Relaxed structures from a DFT study of these cases:
- the reaction Li* + F* + Htfac(g) → Li(tfac)* + HF(g) (tfac = trifluoroacetylacetonate) at a top Li atom (originally bonded to 5 F) on LiF(100)
- the reaction Li(tfac)* → Li vacancy + Li(tfac)(g) (tfac = trifluoroacetylacetonate) at a top Li atom (originally bonded to 5 F) on LiF(100)
- the reaction Li* + F* → Li vacancy + LiF(g) at a top Li atom (originally bonded to 5 F) on LiF(100)
- the reaction Li* + F* + Htfac(g) → Li vacancy + Li(tfac)(g) + HF(g) (tfac = trifluoroacetylacetonate) at a top Li atom (originally bonded to 5 F) on LiF(100)
- the etch reaction LiF(s) + Htfac(g) → Li(tfac)(g) + HF(g) (tfac = trifluoroacetylacetonate) of bulk LiF (Fm-3m)
- a top Li atom (originally bonded to 5 F) carrying 1 tfac (the surface has 1 F fewer; tfac = trifluoroacetylacetonate) on LiF(100)

They can include metastable forms and reference structures, such as a clean host or a free molecule. Learned potentials proposed many of the starting structures, and made any amorphous part.

A slab (C5F77H4Li75O2), relaxed in r2SCAN+rVV10 with the first 60 atoms held:
163
Lattice="11.5842 0 0 -5.4514 10.2214 0 0 0 27.5" pbc="T T F"
F 0 0 6
F 2.726 0.682 6
F 5.452 1.363 6
F 8.177 2.044 6
F -0.681 2.726 6
F 2.045 3.407 6
F 4.77 4.088 6
F 7.496 4.77 6
F -1.363 5.451 6
F 1.363 6.133 6
F 4.089 6.814 6
F 6.814 7.496 6
F -2.044 8.177 6
F 0.682 8.859 6
F 3.407 9.54 6
Li 7.155 0.34 6.057
Li 9.881 1.022 6.057
Li 1.022 1.703 6.057
Li 3.748 2.385 6.057
Li 6.473 3.066 6.057
Li 9.199 3.748 6.058
Li 0.341 4.429 6.057
Li 3.066 5.111 6.057
Li 5.792 5.792 6.057
Li -3.066 6.473 6.057
Li -0.341 7.155 6.058
Li 2.385 7.836 6.057
Li 5.111 8.518 6.057
Li -3.748 9.199 6.057
Li -1.022 9.881 6.058
Li 0 0 7.998
F 7.155 0.341 8.009
Li 2.725 0.681 7.998
F 9.881 1.022 8.008
Li 5.451 1.363 7.999
F 1.023 1.704 8.008
Li 8.177 2.044 7.998
F 3.748 2.385 8.009
Li -0.682 2.725 7.998
F 6.474 3.067 8.008
Li 2.044 3.407 7.998
F 9.2 3.748 8.008
Li 4.77 4.088 7.998
F 0.341 4.429 8.008
Li 7.495 4.77 7.998
F 3.067 5.111 8.009
Li -1.363 5.451 7.998
F 5.793 5.792 8.008
Li 1.363 6.133 7.998
F -3.066 6.474 8.008
Li 4.088 6.814 7.998
F -0.34 7.155 8.008
Li 6.814 7.495 7.998
F 2.385 7.837 8.009
Li -2.045 8.177 7.998
F 5.111 8.518 8.008
Li 0.681 8.858 7.998
F -3.747 9.199 8.008
Li 3.407 9.54 7.998
F -1.022 9.881 8.008
Li 7.156 0.345 9.996
F 2.722 0.684 9.994
Li 9.881 1.023 9.997
F 5.449 1.362 9.991
Li 1.024 1.702 9.997
F 8.178 2.04 9.989
Li 3.751 2.388 10.002
F -0.674 2.722 9.987
Li 6.469 3.067 9.999
F 2.049 3.415 10.001
Li 9.2 3.747 9.993
F 4.764 4.097 9.998
Li 0.34 4.429 9.997
F 7.491 4.773 9.993
Li 3.064 5.097 9.987
F -1.359 5.453 9.989
Li 5.805 5.785 9.992
F 1.374 6.135 10.001
Li -3.069 6.478 9.998
F 4.085 6.817 9.969
Li -0.344 7.152 9.996
F 6.804 7.497 9.998
Li 2.376 7.842 9.985
F -2.045 8.18 9.991
Li 5.121 8.527 9.987
F 0.688 8.854 9.998
Li -3.749 9.195 10.002
F 3.411 9.53 10.001
Li -1.027 9.883 9.995
F 6.128 10.213 10.001
Li 4.109 6.802 11.837
F 7.156 0.334 11.971
Li 2.723 0.683 11.993
F 9.887 1.013 11.975
Li 5.448 1.375 11.99
F 1.023 1.703 11.981
Li 8.176 2.056 11.986
F 3.741 2.392 11.982
Li -0.679 2.724 11.985
F 6.467 3.062 11.968
Li 2.048 3.404 11.999
F 9.218 3.737 11.952
Li 4.787 4.114 12.033
F 0.351 4.428 11.975
Li 7.479 4.78 11.988
F 3.086 5.152 12.033
Li -1.373 5.447 11.985
F 5.752 5.816 11.994
Li 1.364 6.126 12.003
F -3.065 6.482 11.968
F -0.334 7.158 11.971
Li 6.801 7.469 12.035
F 2.425 7.813 12.019
Li -2.057 8.175 11.989
F 5.084 8.481 12.033
Li 0.67 8.866 11.984
F -3.757 9.202 11.982
Li 3.414 9.542 12.003
F -1.026 9.883 11.972
Li -5.448 10.218 12.001
Li 7.145 0.372 13.911
Li 9.877 1.046 13.927
Li 1.023 1.703 13.941
Li 3.761 2.374 13.939
Li 9.195 3.751 13.923
Li 0.319 4.422 13.927
F 7.549 4.739 13.874
Li -0.373 7.149 13.91
Li 2.318 7.877 13.945
Li -3.732 9.193 13.939
Li -1.028 9.884 13.928
F 0.003 0.015 14.001
F 2.729 0.679 13.986
F 5.453 1.362 13.979
F 8.179 2.036 13.973
F -0.684 2.727 13.977
Li 6.486 3.09 13.952
F 2.033 3.397 14.002
F 4.75 4.081 13.986
Li 3.038 5.031 14.011
F -1.353 5.454 13.973
F 1.355 6.125 13.98
Li -3.081 6.452 13.952
F 6.811 7.517 13.985
F -2.043 8.176 13.98
Li 5.166 8.58 14.013
F 0.669 8.866 13.97
F 3.411 9.552 13.98
Li 5.895 5.731 14.295
O 4.026 6.854 14.877
O 6.347 5.456 16.134
C 3.759 7.009 16.136
H 1.635 7.258 16.055
H 2.549 8.772 16.056
C 2.503 7.767 16.484
C 5.724 5.822 17.132
C 4.516 6.545 17.205
H 2.356 7.855 17.557
H 4.144 6.762 18.197
F 7.45 4.735 18.376
C 6.337 5.454 18.507
F 6.642 6.563 19.211
F 5.47 4.738 19.252

A slab (C5F77H4Li75O2), relaxed in r2SCAN+rVV10 with the first 60 atoms held:
163
Lattice="11.5842 0 0 -5.4514 10.2214 0 0 0 27.5" pbc="T T F"
F 0 0 6
F 2.726 0.682 6
F 5.452 1.363 6
F 8.177 2.044 6
F -0.681 2.726 6
F 2.045 3.407 6
F 4.77 4.088 6
F 7.496 4.77 6
F -1.363 5.451 6
F 1.363 6.133 6
F 4.089 6.814 6
F 6.814 7.496 6
F -2.044 8.177 6
F 0.682 8.859 6
F 3.407 9.54 6
Li 7.155 0.34 6.057
Li 9.881 1.022 6.057
Li 1.022 1.703 6.057
Li 3.748 2.385 6.057
Li 6.473 3.066 6.057
Li 9.199 3.748 6.058
Li 0.341 4.429 6.057
Li 3.066 5.111 6.057
Li 5.792 5.792 6.057
Li -3.066 6.473 6.057
Li -0.341 7.155 6.058
Li 2.385 7.836 6.057
Li 5.111 8.518 6.057
Li -3.748 9.199 6.057
Li -1.022 9.881 6.058
Li 0 0 7.998
F 7.155 0.341 8.009
Li 2.725 0.681 7.998
F 9.881 1.022 8.008
Li 5.451 1.363 7.999
F 1.023 1.704 8.008
Li 8.177 2.044 7.998
F 3.748 2.385 8.009
Li -0.682 2.725 7.998
F 6.474 3.067 8.008
Li 2.044 3.407 7.998
F 9.2 3.748 8.008
Li 4.77 4.088 7.998
F 0.341 4.429 8.008
Li 7.495 4.77 7.998
F 3.067 5.111 8.009
Li -1.363 5.451 7.998
F 5.793 5.792 8.008
Li 1.363 6.133 7.998
F -3.066 6.474 8.008
Li 4.088 6.814 7.998
F -0.34 7.155 8.008
Li 6.814 7.495 7.998
F 2.385 7.837 8.009
Li -2.045 8.177 7.998
F 5.111 8.518 8.008
Li 0.681 8.858 7.998
F -3.747 9.199 8.008
Li 3.407 9.54 7.998
F -1.022 9.881 8.008
Li 7.15 0.343 9.994
F 2.721 0.674 10
Li 9.882 1.026 9.995
F 5.449 1.366 9.993
Li 1.022 1.704 9.996
F 8.175 2.043 9.99
Li 3.75 2.384 9.997
F -0.681 2.722 9.989
Li 6.477 3.07 10.002
F 2.051 3.403 9.987
Li 9.195 3.748 9.998
F 4.776 4.097 10.001
Li 0.342 4.429 9.994
F 7.49 4.779 9.998
Li 3.065 5.111 9.997
F -1.368 5.454 9.994
Li 5.79 5.779 9.987
F 1.367 6.134 9.989
Li -3.054 6.466 9.992
F 4.1 6.816 10.001
Li -0.343 7.159 9.999
F 6.811 7.497 9.969
Li 2.382 7.834 9.995
F -2.055 8.178 9.999
Li 5.102 8.523 9.985
F 0.681 8.861 9.99
Li -3.737 9.209 9.987
F 3.414 9.536 9.998
Li -1.023 9.877 10.002
F 6.136 10.211 10
Li 6.835 7.484 11.837
Li 0.007 0.001 12.003
F 7.151 0.344 11.972
Li 2.73 0.68 11.998
F 9.882 1.014 11.971
Li 5.449 1.365 11.992
F 1.028 1.694 11.974
Li 8.174 2.056 11.989
F 3.749 2.386 11.979
Li -0.683 2.736 11.985
F 6.468 3.075 11.983
Li 2.047 3.405 11.983
F 9.192 3.742 11.967
Li 4.774 4.086 12
F 0.359 4.418 11.951
Li 7.514 4.795 12.035
F 3.077 5.11 11.974
Li -1.379 5.461 11.988
F 5.813 5.833 12.035
Li 1.351 6.13 11.987
F -3.107 6.498 11.998
Li 4.089 6.807 12.002
F -0.339 7.162 11.967
F 2.392 7.839 11.97
Li -2.056 8.151 12.032
F 5.15 8.493 12.019
Li 0.668 8.855 11.989
F -3.775 9.164 12.03
Li 3.394 9.547 11.982
F -1.03 9.885 11.978
Li 7.149 0.344 13.929
Li 9.872 1.052 13.91
Li 1.019 1.726 13.929
Li 3.749 2.385 13.941
Li 6.487 3.055 13.941
Li 0.338 4.431 13.915
Li 3.042 5.102 13.927
F -1.312 5.413 13.875
Li 2.35 7.831 13.913
Li 5.037 8.553 13.941
Li -1.005 9.872 13.939
F 0.004 0.005 13.983
F 2.729 0.699 14
F 5.455 1.361 13.986
F 8.18 2.043 13.981
F -0.678 2.713 13.971
F 2.042 3.409 13.977
Li 9.214 3.769 13.956
F 4.759 4.08 14.003
F 7.478 4.766 13.995
Li 5.762 5.713 14.012
F 1.371 6.135 13.973
F 4.08 6.805 13.979
Li -0.361 7.135 13.969
F -2.046 8.208 13.975
F 0.684 8.858 13.98
Li -3.685 9.266 14.007
F 3.395 9.546 13.971
Li -2.961 6.412 14.29
O 6.752 7.533 14.882
H 5.198 9.422 16.04
O -2.446 6.269 16.124
C 6.51 7.734 16.137
H 4.377 7.858 16.074
C 5.216 8.424 16.486
C -3.027 6.7 17.125
C 7.331 7.383 17.207
H 5.076 8.525 17.558
H 6.983 7.649 18.193
C -2.274 6.427 18.448
F -1.061 7.006 18.416
F -2.086 5.107 18.61
F -2.904 6.88 19.546

A slab (C5F77H4Li75O2), relaxed in r2SCAN+rVV10 with the first 60 atoms held:
163
Lattice="11.5842 0 0 -5.4514 10.2214 0 0 0 27.5" pbc="T T F"
F 0 0 6
F 2.726 0.682 6
F 5.452 1.363 6
F 8.177 2.044 6
F -0.681 2.726 6
F 2.045 3.407 6
F 4.77 4.088 6
F 7.496 4.77 6
F -1.363 5.451 6
F 1.363 6.133 6
F 4.089 6.814 6
F 6.814 7.496 6
F -2.044 8.177 6
F 0.682 8.859 6
F 3.407 9.54 6
Li 7.155 0.34 6.057
Li 9.881 1.022 6.057
Li 1.022 1.703 6.057
Li 3.748 2.385 6.057
Li 6.473 3.066 6.057
Li 9.199 3.748 6.058
Li 0.341 4.429 6.057
Li 3.066 5.111 6.057
Li 5.792 5.792 6.057
Li -3.066 6.473 6.057
Li -0.341 7.155 6.058
Li 2.385 7.836 6.057
Li 5.111 8.518 6.057
Li -3.748 9.199 6.057
Li -1.022 9.881 6.058
Li 0 0 7.998
F 7.155 0.341 8.009
Li 2.725 0.681 7.998
F 9.881 1.022 8.008
Li 5.451 1.363 7.999
F 1.023 1.704 8.008
Li 8.177 2.044 7.998
F 3.748 2.385 8.009
Li -0.682 2.725 7.998
F 6.474 3.067 8.008
Li 2.044 3.407 7.998
F 9.2 3.748 8.008
Li 4.77 4.088 7.998
F 0.341 4.429 8.008
Li 7.495 4.77 7.998
F 3.067 5.111 8.009
Li -1.363 5.451 7.998
F 5.793 5.792 8.008
Li 1.363 6.133 7.998
F -3.066 6.474 8.008
Li 4.088 6.814 7.998
F -0.34 7.155 8.008
Li 6.814 7.495 7.998
F 2.385 7.837 8.009
Li -2.045 8.177 7.998
F 5.111 8.518 8.008
Li 0.681 8.858 7.998
F -3.747 9.199 8.008
Li 3.407 9.54 7.998
F -1.022 9.881 8.008
Li 7.156 0.343 9.995
F 2.725 0.687 9.992
Li 9.881 1.023 9.995
F 5.45 1.361 9.991
Li 1.025 1.705 9.996
F 8.178 2.039 9.989
Li 3.752 2.39 10.002
F -0.675 2.722 9.988
Li 6.469 3.066 9.998
F 2.05 3.417 10.004
Li 9.2 3.748 9.995
F 4.764 4.097 9.999
Li 0.338 4.429 9.998
F 7.491 4.771 9.993
Li 3.064 5.098 9.987
F -1.36 5.453 9.991
Li 5.805 5.783 9.991
F 1.373 6.134 10.001
Li -3.068 6.477 9.999
F 4.084 6.815 9.969
Li -0.346 7.152 9.997
F 6.805 7.497 9.996
Li 2.375 7.84 9.985
F -2.045 8.179 9.991
Li 5.121 8.528 9.986
F 0.688 8.853 9.999
Li -3.747 9.197 10
F 3.409 9.529 10
Li -1.028 9.882 9.995
F 6.129 10.216 9.999
Li 4.113 6.802 11.838
Li 0.009 0.003 11.991
F 7.158 0.328 11.973
Li 2.725 0.685 11.992
F 9.886 1.012 11.975
Li 5.447 1.369 11.988
F 1.025 1.709 11.978
Li 8.179 2.05 11.982
F 3.744 2.396 11.985
Li -0.679 2.725 11.985
F 6.466 3.056 11.966
Li 2.049 3.408 12.001
F 9.215 3.735 11.953
Li 4.788 4.115 12.037
F 0.349 4.429 11.977
Li 7.479 4.782 11.991
F 3.088 5.152 12.04
Li -1.381 5.451 11.992
F 5.752 5.813 11.992
Li 1.359 6.123 12.003
F -3.067 6.477 11.972
F -0.336 7.158 11.975
Li 6.807 7.473 12.021
F 2.421 7.809 12.019
Li -2.061 8.171 11.995
F 5.082 8.488 12.019
Li 0.665 8.863 11.983
F -3.751 9.212 11.97
Li 3.414 9.537 12.001
F -1.024 9.884 11.972
Li 7.149 0.361 13.911
Li 9.88 1.042 13.929
Li 1.025 1.708 13.941
Li 3.761 2.374 13.942
Li 6.487 3.069 13.931
Li 9.194 3.749 13.922
Li 0.314 4.423 13.928
F 7.533 4.715 13.882
Li -0.386 7.146 13.922
F 6.814 7.553 13.934
Li 2.296 7.86 13.933
Li -3.725 9.2 13.936
Li -1.03 9.881 13.934
F 0.005 0.028 13.993
F 2.732 0.685 13.983
F 5.456 1.359 13.979
F 8.182 2.021 13.974
F -0.685 2.729 13.978
F 2.035 3.403 14.008
F 4.762 4.082 14.007
Li 3.04 5.042 14.021
F -1.363 5.45 13.98
F 1.346 6.125 13.981
Li -3.104 6.454 14.001
F -2.042 8.18 13.98
Li 5.192 8.597 13.985
F 0.671 8.864 13.978
F 3.415 9.522 13.989
Li 5.901 5.723 14.298
O 4.055 6.805 14.854
H 2.34 8.664 16.044
O 6.625 5.906 16.078
H 1.793 6.988 16.148
C 3.918 7.213 16.072
C 2.553 7.69 16.496
C 6.21 6.705 16.924
C 4.936 7.295 17.023
F -3.334 7.778 17.41
H 2.474 7.801 17.575
H 4.7 7.804 17.946
C 7.254 7.078 17.998
F 7.803 5.985 18.544
F 6.775 7.835 18.999

A slab (C5F77H4Li75O2), relaxed in r2SCAN+rVV10 with the first 60 atoms held:
163
Lattice="11.5842 0 0 -5.4514 10.2214 0 0 0 27.5" pbc="T T F"
F 0 0 6
F 2.726 0.682 6
F 5.452 1.363 6
F 8.177 2.044 6
F -0.681 2.726 6
F 2.045 3.407 6
F 4.77 4.088 6
F 7.496 4.77 6
F -1.363 5.451 6
F 1.363 6.133 6
F 4.089 6.814 6
F 6.814 7.496 6
F -2.044 8.177 6
F 0.682 8.859 6
F 3.407 9.54 6
Li 7.155 0.34 6.057
Li 9.881 1.022 6.057
Li 1.022 1.703 6.057
Li 3.748 2.385 6.057
Li 6.473 3.066 6.057
Li 9.199 3.748 6.058
Li 0.341 4.429 6.057
Li 3.066 5.111 6.057
Li 5.792 5.792 6.057
Li -3.066 6.473 6.057
Li -0.341 7.155 6.058
Li 2.385 7.836 6.057
Li 5.111 8.518 6.057
Li -3.748 9.199 6.057
Li -1.022 9.881 6.058
Li 0 0 7.998
F 7.155 0.341 8.009
Li 2.725 0.681 7.998
F 9.881 1.022 8.008
Li 5.451 1.363 7.999
F 1.023 1.704 8.008
Li 8.177 2.044 7.998
F 3.748 2.385 8.009
Li -0.682 2.725 7.998
F 6.474 3.067 8.008
Li 2.044 3.407 7.998
F 9.2 3.748 8.008
Li 4.77 4.088 7.998
F 0.341 4.429 8.008
Li 7.495 4.77 7.998
F 3.067 5.111 8.009
Li -1.363 5.451 7.998
F 5.793 5.792 8.008
Li 1.363 6.133 7.998
F -3.066 6.474 8.008
Li 4.088 6.814 7.998
F -0.34 7.155 8.008
Li 6.814 7.495 7.998
F 2.385 7.837 8.009
Li -2.045 8.177 7.998
F 5.111 8.518 8.008
Li 0.681 8.858 7.998
F -3.747 9.199 8.008
Li 3.407 9.54 7.998
F -1.022 9.881 8.008
Li 7.156 0.343 9.994
F 2.725 0.688 9.991
Li 9.881 1.023 9.995
F 5.45 1.362 9.99
Li 1.026 1.706 9.996
F 8.178 2.039 9.989
Li 3.752 2.39 10.001
F -0.675 2.723 9.988
Li 6.469 3.066 9.998
F 2.05 3.418 10.003
Li 9.2 3.748 9.995
F 4.764 4.096 9.999
Li 0.338 4.43 9.998
F 7.491 4.771 9.993
Li 3.064 5.098 9.987
F -1.36 5.453 9.991
Li 5.805 5.783 9.992
F 1.373 6.133 10.001
Li -3.068 6.477 9.999
F 4.084 6.815 9.968
Li -0.346 7.152 9.998
F 6.805 7.496 9.995
Li 2.375 7.84 9.984
F -2.045 8.179 9.991
Li 5.121 8.528 9.985
F 0.687 8.853 9.999
Li -3.747 9.197 10
F 3.408 9.529 9.999
Li -1.028 9.882 9.995
F 6.129 10.217 9.998
Li 4.114 6.802 11.839
Li 0.011 0.004 11.99
F 7.158 0.327 11.974
Li 2.725 0.685 11.992
F 9.885 1.011 11.976
Li 5.446 1.369 11.988
F 1.025 1.711 11.978
Li 8.18 2.049 11.982
F 3.745 2.397 11.986
Li -0.679 2.726 11.985
F 6.467 3.054 11.966
Li 2.049 3.41 12.002
F 9.214 3.735 11.956
Li 4.788 4.114 12.036
F 0.349 4.43 11.978
Li 7.478 4.782 11.992
F 3.089 5.152 12.042
Li -1.382 5.452 11.994
F 5.753 5.812 11.989
Li 1.359 6.123 12.004
F -3.067 6.476 11.973
F -0.336 7.158 11.977
Li 6.807 7.473 12.018
F 2.42 7.808 12.018
Li -2.063 8.172 11.997
F 5.082 8.489 12.015
Li 0.663 8.863 11.982
F -3.75 9.215 11.969
Li 3.414 9.535 12
F -1.024 9.884 11.973
Li 7.149 0.36 13.91
Li 9.882 1.042 13.929
Li 1.025 1.711 13.939
Li 3.761 2.375 13.942
Li 6.487 3.064 13.928
Li 9.194 3.749 13.922
Li 0.313 4.425 13.929
F 7.53 4.712 13.885
Li -0.391 7.147 13.925
F 6.813 7.559 13.924
Li 2.286 7.861 13.929
Li -3.723 9.201 13.942
Li -1.031 9.882 13.935
F 0.006 0.032 13.992
F 2.732 0.687 13.982
F 5.457 1.358 13.979
F 8.183 2.018 13.974
F -0.685 2.73 13.978
F 2.035 3.405 14.008
F 4.764 4.078 14.009
Li 3.043 5.045 14.025
F -1.366 5.451 13.983
F 1.343 6.128 13.982
Li -3.109 6.456 14.005
F -2.042 8.181 13.979
Li 5.198 8.605 13.979
F 0.67 8.865 13.98
F 3.416 9.514 13.989
Li 5.899 5.716 14.305
O 4.064 6.781 14.851
O 6.667 5.964 16.067
C 3.944 7.234 16.053
H 2.334 8.65 16.054
H 1.825 6.962 16.162
C 2.575 7.68 16.5
C 6.271 6.828 16.859
C 4.989 7.398 16.965
F -3.332 8.066 17.132
H 2.512 7.788 17.58
C 7.357 7.33 17.834
H 4.771 7.959 17.862
F 8.026 6.316 18.391
F 6.895 8.109 18.825

A molecule (C5F3H4LiO2), relaxed in r2SCAN+rVV10:
15
C5F3H4LiO2
Li -1.918 0.744 1.753
O -1.481 1.541 0.217
C -0.549 1.033 -0.46
C -0.256 1.799 -1.761
F -1.351 1.835 -2.538
F 0.085 3.07 -1.487
F 0.738 1.268 -2.494
C 0.215 -0.096 -0.176
C 0.04 -0.885 0.987
C 0.924 -2.086 1.183
O -0.816 -0.652 1.883
H 0.979 -0.384 -0.88
H 0.298 -2.979 1.24
H 1.435 -1.998 2.143
H 1.657 -2.209 0.389
